[DFT-r2SCAN] cubic Nb3YBa4O12 (Im-3m, no. 229): electron occupation of the 5p subshell per barium atom = 5.9, barycentre of the filled part of the Ba 5p band referenced to the Fermi energy = -13.99 eV, electron occupation of the 4d subshell per yttrium atom = 1.3, barycentre of the filled part of the Y 4d band referenced to the Fermi energy = -5.64 eV, electron occupation of the 4d subshell per niobium atom = 2.8, barycentre of the filled part of the Nb 4d band referenced to the Fermi energy = -5.67 eV
[DFT-r2SCAN] WTe3O12 (P2): electron occupation of the 2p subshell per oxygen atom = 4.9, centroid of the occupied O 2p PDOS (E_VBM = 0) = -2.38 eV
[r2SCAN+rVV10] monoclinic Bi4Sn2Sr3 (C2/c, no. 15): electron occupation of the 5s subshell per tin atom = 1.7, barycentre of the filled part of the Sn 5s band referenced to the Fermi energy = -6.75 eV, electron occupation of the 5p subshell per tin atom = 2.7, barycentre of the filled part of the Sn 5p band referenced to the Fermi energy = -2.33 eV, electron occupation of the 6s subshell per bismuth atom = 1.8, barycentre of the filled part of the Bi 6s band referenced to the Fermi energy = -10.76 eV
[DFT-r2SCAN] tetragonal AlPt3Sr2Ge4 (P-4m2, no. 115): electron occupation of the 5d subshell per platinum atom = 9.1, barycentre of the filled part of the Pt 5d band referenced to the Fermi energy = -3.72 eV, electron occupation of the 3p subshell per aluminum atom = 2.1, barycentre of the filled part of the Al 3p band referenced to the Fermi energy = -4.31 eV, electron occupation of the 4s subshell per germanium atom = 1.5, barycentre of the filled part of the Ge 4s band referenced to the Fermi energy = -8.94 eV
[DFT-r2SCAN] monoclinic NiNb2Ge2 (C2/m, no. 12): electron occupation of the 4p subshell per germanium atom = 2.9, barycentre of the filled part of the Ge 4p band referenced to the Fermi energy = -4.30 eV
[DFT-r2SCAN] monoclinic PuSc2Na3S6 (C2/m, no. 12): electron occupation of the 3d subshell per scandium atom = 1.6, electron occupation of the 6d subshell per plutonium atom = 2.1, electron occupation of the 5f subshell per plutonium atom = 5.3, centroid of the occupied Pu 5f PDOS (E_VBM = 0) = -0.58 eV, electron occupation of the 3p subshell per sulfur atom = 4.9, centroid of the occupied S 3p PDOS (E_VBM = 0) = -3.00 eV
[DFT-r2SCAN] TiRuPtGa (I-4m2): electron occupation of the 3d subshell per titanium atom = 2.8, barycentre of the filled part of the Ti 3d band referenced to the Fermi energy = -2.77 eV, electron occupation of the 4d subshell per ruthenium atom = 7.5, barycentre of the filled part of the Ru 4d band referenced to the Fermi energy = -2.41 eV, electron occupation of the 5d subshell per platinum atom = 8.9, barycentre of the filled part of the Pt 5d band referenced to the Fermi energy = -4.41 eV
[r2SCAN+rVV10] tetragonal BiCa4AsN (I4mm, no. 107): electron occupation of the 4p subshell per arsenic atom = 4.8, barycentre of the filled part of the As 4p band referenced to the Fermi energy = -0.98 eV, electron occupation of the 2p subshell per nitrogen atom = 4.8, barycentre of the filled part of the N 2p band referenced to the Fermi energy = -1.22 eV
[DFT-r2SCAN] hexagonal TiMg15 (P-6m2, no. 187): electron occupation of the 3d subshell per titanium atom = 3.3, barycentre of the filled part of the Ti 3d band referenced to the Fermi energy = -0.83 eV
[r2SCAN+rVV10] EuIn2As2 (P63/mmc): electron occupation of the 5d subshell per europium atom = 1.5, electron occupation of the 4f subshell per europium atom = 6.9, barycentre of the filled part of the Eu 4f band referenced to the Fermi energy = -0.48 eV, electron occupation of the 5s subshell per indium atom = 1.1, barycentre of the filled part of the In 5s band referenced to the Fermi energy = -6.67 eV, electron occupation of the 5p subshell per indium atom = 1.7
[DFT-r2SCAN] CaScCu2Si2 (P-3m1): electron occupation of the 3d subshell per scandium atom = 2.0, barycentre of the filled part of the Sc 3d band referenced to the Fermi energy = -2.52 eV, electron occupation of the 3d subshell per copper atom = 9.7, barycentre of the filled part of the Cu 3d band referenced to the Fermi energy = -3.58 eV, electron occupation of the 3p subshell per silicon atom = 3.7, barycentre of the filled part of the Si 3p band referenced to the Fermi energy = -2.73 eV
[DFT-r2SCAN] Ba5In2Ga (Pbam): electron occupation of the 4s subshell per gallium atom = 1.7, barycentre of the filled part of the Ga 4s band referenced to the Fermi energy = -5.45 eV, electron occupation of the 4p subshell per gallium atom = 3.1, barycentre of the filled part of the Ga 4p band referenced to the Fermi energy = -0.84 eV
[DFT-r2SCAN] orthorhombic ThK2Te3O12 (Pnma, no. 62): electron occupation of the 5s subshell per tellurium atom = 0.7, centroid of the occupied Te 5s PDOS (E_VBM = 0) = -9.36 eV, electron occupation of the 5p subshell per tellurium atom = 1.3, centroid of the occupied Te 5p PDOS (E_VBM = 0) = -5.39 eV, electron occupation of the 2p subshell per oxygen atom = 5.0, centroid of the occupied O 2p PDOS (E_VBM = 0) = -2.06 eV
[DFT-r2SCAN] monoclinic ZnCoLa3 (C2/m, no. 12): electron occupation of the 5d subshell per lanthanum atom = 2.5, barycentre of the filled part of the La 5d band referenced to the Fermi energy = -1.50 eV, electron occupation of the 4f subshell per lanthanum atom = 0.2, barycentre of the filled part of the La 4f band referenced to the Fermi energy = -1.18 eV, electron occupation of the 3d subshell per cobalt atom = 7.9, barycentre of the filled part of the Co 3d band referenced to the Fermi energy = -1.71 eV
[r2SCAN+rVV10] C18H32MnN2O8P2 (P-1): electron occupation of the 2p subshell per nitrogen atom = 3.2, centroid of the occupied N 2p PDOS (E_VBM = 0) = -5.54 eV, electron occupation of the 1s subshell per hydrogen atom = 0.6, centroid of the occupied H 1s PDOS (E_VBM = 0) = -6.63 eV, electron occupation of the 3d subshell per manganese atom = 5.2, centroid of the occupied Mn 3d PDOS (E_VBM = 0) = -1.81 eV
[DFT-r2SCAN] orthorhombic Co2Tb3Ge3 (Cmcm, no. 63): electron occupation of the 5d subshell per terbium atom = 2.2, barycentre of the filled part of the Tb 5d band referenced to the Fermi energy = -2.35 eV, electron occupation of the 3d subshell per cobalt atom = 7.8, barycentre of the filled part of the Co 3d band referenced to the Fermi energy = -1.92 eV, electron occupation of the 4s subshell per germanium atom = 1.4, barycentre of the filled part of the Ge 4s band referenced to the Fermi energy = -8.82 eV
[DFT-r2SCAN] monoclinic YbCsP2O7 (P21/c, no. 14): electron occupation of the 3p subshell per phosphorus atom = 1.1, centroid of the occupied P 3p PDOS (E_VBM = 0) = -5.37 eV, electron occupation of the 2p subshell per oxygen atom = 5.0, centroid of the occupied O 2p PDOS (E_VBM = 0) = -2.96 eV
[DFT-r2SCAN] tetragonal CuPt2ScSr (I-4m2, no. 119): electron occupation of the 3d subshell per scandium atom = 1.8, barycentre of the filled part of the Sc 3d band referenced to the Fermi energy = -2.88 eV, electron occupation of the 5d subshell per platinum atom = 9.2, barycentre of the filled part of the Pt 5d band referenced to the Fermi energy = -3.47 eV, electron occupation of the 3d subshell per copper atom = 9.8, barycentre of the filled part of the Cu 3d band referenced to the Fermi energy = -2.64 eV
[r2SCAN+rVV10] orthorhombic KCs2GeBr5 (Cmc21, no. 36): electron occupation of the 4p subshell per germanium atom = 1.7, electron occupation of the 4p subshell per bromine atom = 5.6, centroid of the occupied Br 4p PDOS (E_VBM = 0) = -2.02 eV
[DFT-r2SCAN] tetragonal AgRuBaP (P4/nmm, no. 129): electron occupation of the 3p subshell per phosphorus atom = 3.8, barycentre of the filled part of the P 3p band referenced to the Fermi energy = -4.36 eV
[DFT-r2SCAN] Hf5Sn3 (P63/mcm): electron occupation of the 5d subshell per hafnium atom = 3.1, barycentre of the filled part of the Hf 5d band referenced to the Fermi energy = -2.03 eV, electron occupation of the 5s subshell per tin atom = 1.2, barycentre of the filled part of the Sn 5s band referenced to the Fermi energy = -8.38 eV, electron occupation of the 5p subshell per tin atom = 3.0, barycentre of the filled part of the Sn 5p band referenced to the Fermi energy = -3.23 eV
[DFT-r2SCAN] cubic AlZnNiHf (F-43m, no. 216): electron occupation of the 3p subshell per aluminum atom = 2.8, barycentre of the filled part of the Al 3p band referenced to the Fermi energy = -3.93 eV
[r2SCAN+rVV10] monoclinic UScK2Se4 (P2/m, no. 10): electron occupation of the 3p subshell per potassium atom = 6.0, barycentre of the filled part of the K 3p band referenced to the Fermi energy = -15.30 eV, electron occupation of the 3d subshell per scandium atom = 1.6, electron occupation of the 6d subshell per uranium atom = 2.1, electron occupation of the 5f subshell per uranium atom = 3.1, barycentre of the filled part of the U 5f band referenced to the Fermi energy = -0.80 eV
[DFT-r2SCAN] CaLa2Au3 (P4/mmm): electron occupation of the 5d subshell per lanthanum atom = 2.3, barycentre of the filled part of the La 5d band referenced to the Fermi energy = -2.46 eV, electron occupation of the 4f subshell per lanthanum atom = 0.2, barycentre of the filled part of the La 4f band referenced to the Fermi energy = -2.20 eV, electron occupation of the 5d subshell per gold atom = 9.6, barycentre of the filled part of the Au 5d band referenced to the Fermi energy = -4.80 eV
[DFT-r2SCAN] tetragonal Rh4LaB4 (P42/n, no. 86): electron occupation of the 5d subshell per lanthanum atom = 2.0, barycentre of the filled part of the La 5d band referenced to the Fermi energy = -3.30 eV, electron occupation of the 4f subshell per lanthanum atom = 0.2, barycentre of the filled part of the La 4f band referenced to the Fermi energy = -2.38 eV, electron occupation of the 4d subshell per rhodium atom = 8.1, barycentre of the filled part of the Rh 4d band referenced to the Fermi energy = -3.53 eV
[DFT-r2SCAN] rhombohedral Al3Ca (R-3m, no. 166): electron occupation of the 3p subshell per aluminum atom = 2.4, barycentre of the filled part of the Al 3p band referenced to the Fermi energy = -3.41 eV
[DFT-r2SCAN] orthorhombic Ag10Pd2Ba (Fmmm, no. 69): electron occupation of the 5p subshell per barium atom = 6.0, barycentre of the filled part of the Ba 5p band referenced to the Fermi energy = -13.75 eV, electron occupation of the 4d subshell per palladium atom = 9.5, barycentre of the filled part of the Pd 4d band referenced to the Fermi energy = -2.33 eV, electron occupation of the 4d subshell per silver atom = 9.9, barycentre of the filled part of the Ag 4d band referenced to the Fermi energy = -4.71 eV
[DFT-r2SCAN] monoclinic PdIr5Zr6 (P2/m, no. 10): electron occupation of the 4d subshell per zirconium atom = 2.9, barycentre of the filled part of the Zr 4d band referenced to the Fermi energy = -3.23 eV, electron occupation of the 5d subshell per iridium atom = 8.0, barycentre of the filled part of the Ir 5d band referenced to the Fermi energy = -3.42 eV, electron occupation of the 4d subshell per palladium atom = 9.2, barycentre of the filled part of the Pd 4d band referenced to the Fermi energy = -3.81 eV
[r2SCAN+rVV10] monoclinic HfNa2Te3 (C2/m, no. 12): electron occupation of the 5d subshell per hafnium atom = 2.7, electron occupation of the 5s subshell per tellurium atom = 1.8, centroid of the occupied Te 5s PDOS (E_VBM = 0) = -10.58 eV, electron occupation of the 5p subshell per tellurium atom = 4.8, centroid of the occupied Te 5p PDOS (E_VBM = 0) = -2.11 eV
[DFT-r2SCAN] tetragonal AuNi2Mn (P4/mmm, no. 123): electron occupation of the 3d subshell per manganese atom = 5.6, barycentre of the filled part of the Mn 3d band referenced to the Fermi energy = -2.84 eV, electron occupation of the 3d subshell per nickel atom = 8.9, barycentre of the filled part of the Ni 3d band referenced to the Fermi energy = -1.83 eV, electron occupation of the 5d subshell per gold atom = 9.6, barycentre of the filled part of the Au 5d band referenced to the Fermi energy = -5.54 eV
[r2SCAN+rVV10] monoclinic SnY6Ge2Te3 (C2/m, no. 12): electron occupation of the 5p subshell per tellurium atom = 4.6, barycentre of the filled part of the Te 5p band referenced to the Fermi energy = -3.52 eV
[DFT-r2SCAN] monoclinic YSeO4F (C2/m, no. 12): electron occupation of the 4d subshell per yttrium atom = 1.0, centroid of the occupied Y 4d PDOS (E_VBM = 0) = -2.94 eV, electron occupation of the 4p subshell per selenium atom = 1.4, centroid of the occupied Se 4p PDOS (E_VBM = 0) = -5.25 eV, electron occupation of the 2p subshell per oxygen atom = 4.9, centroid of the occupied O 2p PDOS (E_VBM = 0) = -2.00 eV